Computed values

compound  space group  system  theory  remark  result  experiment
ordered Ba0.5Sr0.5MnO3  #123  -  DFT-PBEsol  not the ground state  E_f -2.29 eV/atom  -
InGaO3  C2/m  -  DFT-PBEsol  -  effective mass of electrons 0.18 m₀  -
Co2Zn3O5  P-1  -  PBE+U  -  cell length a 4.327 Å; cell length b 5.274 Å; c-axis lattice parameter 5.283 Å  -
Os2RbS6  #227  -  DFT-PBEsol  -  DOS within ~0.4 eV of EF 0.953 states/eV per atom  -
ordered Zr0.5Ti0.5SnS4  -  2D slab  hybrid DFT (HSE06)  -  ionization potential 7.17 eV  -
ordered Zr0.25Ti0.75Si  #25  -  DFT-PBE  -  E_f -0.51 eV/atom  -
SnCdO3  #155  biaxial ε∥ = -3%, (0001) plane  DFT-PBEsol  -  cell length a 5.400 Å; c-axis lattice parameter 14.86 Å; crystallographic density Dx 7.412 g cm⁻³; average distance from each atom to its closest neighbor 2.092 Å; shortest bond length from Cd to its first coordination sphere 2.156 Å; largest Cd–ligand distance in the first coordination shell 2.406 Å  unstrained SnCdO3 (perovskite type, Pnma): density 7.615 g/cm³ (X-ray cell volume)
ordered Ge0.625Si0.375  #156  -  DFT-PBEsol  -  cell length a 3.934 Å; c-axis lattice parameter 12.90 Å; crystallographic density Dx 4.297 g cm⁻³; average distance from each atom to its closest neighbor 2.399 Å  -